Simulation summary

crystal; space group; theory; remark; spin polarisation of the current along its most favourable direction [%]; largest altermagnetic splitting between spin-up and spin-down bands [eV]; avg. altermagnetic splitting ΔE_avg [eV]
Ni7(PO4)6; No. 2; r2SCAN+U; not an altermagnet; 0.00; 0.00; 0.000
MnNi7; No. 225; r2SCAN meta-GGA; not an altermagnet; 0.00; 0.00; 0.000
Co3C; Pnma; r2SCAN meta-GGA; not an altermagnet; 0.00; 0.00; 0.000
MgCrF6; No. 148; r2SCAN+U; not an altermagnet; 0.00; 0.00; 0.000
Mn3Fe2; No. 166; r2SCAN meta-GGA; not an altermagnet; 0.00; 0.00; 0.000
Ni6AlGe; No. 123; r2SCAN meta-GGA; not an altermagnet; 0.00; 0.00; 0.000
CuFeO(PO4); No. 62; r2SCAN meta-GGA; not an altermagnet; 0.00; 0.00; 0.000
GaCrF6; No. 148; r2SCAN+U; not an altermagnet; 0.00; 0.00; 0.000
RbNiCoF6; Imma; r2SCAN+U; not an altermagnet; 0.00; 0.00; 0.000
GdUSe4; No. 44; r2SCAN meta-GGA; not an altermagnet; 0.00; 0.00; 0.000
Mn6SiB2; No. 71; r2SCAN meta-GGA; not an altermagnet; 0.00; 0.00; 0.000
MnPd5H4; No. 65; r2SCAN meta-GGA; not an altermagnet; 0.00; 0.00; 0.000
Ce4Mn4O11; Pm; r2SCAN+U; not an altermagnet; 0.00; 0.00; 0.000
Mn2FeSbO6; No. 7; r2SCAN meta-GGA; not an altermagnet; 0.00; 0.00; 0.000
V4SiTe4Se4; F-43m; r2SCAN meta-GGA; not an altermagnet; 0.00; 0.00; 0.000
monoclinic Mo9O26; No. 13; r2SCAN+U; not an altermagnet; 0.00; 0.00; 0.000